{"formula": "rhombohedral Al2CS", "sg": "R-3m", "xc": "diffusion Monte Carlo on cohesion (with LDA's fixed nodes)", "cohesive energy by diffusion Monte Carlo [eV per atom]": 5.13}
{"formula": "Cs2Ba2O3", "sg": "R-3m", "xc": "diffusion Monte Carlo on cohesion (with LDA's fixed nodes)", "cohesive energy by diffusion Monte Carlo [eV per atom]": 3.98}
{"formula": "cubic K4Sr(CN2)3", "sg": "Im-3m", "xc": "diffusion Monte Carlo on cohesion (with LDA's fixed nodes)", "cohesive energy by diffusion Monte Carlo [eV per atom]": 4.76}
{"formula": "rhombohedral Ca2PH", "sg": "R-3m", "xc": "diffusion Monte Carlo on cohesion (with LDA's fixed nodes)", "cohesive energy by diffusion Monte Carlo [eV per atom]": 3.22}
{"formula": "hexagonal KCaP3O9", "sg": "P-6c2", "xc": "diffusion Monte Carlo on cohesion (with LDA's fixed nodes)", "cohesive energy by diffusion Monte Carlo [eV per atom]": 5.34}
{"formula": "trigonal Na6OTe2", "sg": "P-3m1", "xc": "diffusion Monte Carlo on cohesion (with LDA's fixed nodes)", "cohesive energy by diffusion Monte Carlo [eV per atom]": 2.75}
{"formula": "monoclinic Zr2Se3S3", "sg": "Pm", "xc": "diffusion Monte Carlo on cohesion (with LDA's fixed nodes)", "cohesive energy by diffusion Monte Carlo [eV per atom]": 4.91}
{"formula": "tetragonal Ba2S3", "sg": "I4_1md", "xc": "diffusion Monte Carlo on cohesion (with LDA's fixed nodes)", "cohesive energy by diffusion Monte Carlo [eV per atom]": 4.36}
{"formula": "monoclinic RbSi2O4(OH)", "sg": "C2/m", "xc": "diffusion Monte Carlo on cohesion (with LDA's fixed nodes)", "cohesive energy by diffusion Monte Carlo [eV per atom]": 5.51}
{"formula": "orthorhombic Al5O3N3", "sg": "Pmm2", "xc": "diffusion Monte Carlo on cohesion (with LDA's fixed nodes)", "cohesive energy by diffusion Monte Carlo [eV per atom]": 5.99}
{"formula": "Cs2KMg2F7", "sg": "I4/mmm", "xc": "diffusion Monte Carlo on cohesion (with LDA's fixed nodes)", "cohesive energy by diffusion Monte Carlo [eV per atom]": 4.43}
{"formula": "orthorhombic strontium hydride", "xc": "diffusion Monte Carlo on cohesion (with LDA's fixed nodes)", "cohesive energy by diffusion Monte Carlo [eV per atom]": 2.80, "experimental value": "cohesive energy 2.69 eV per atom"}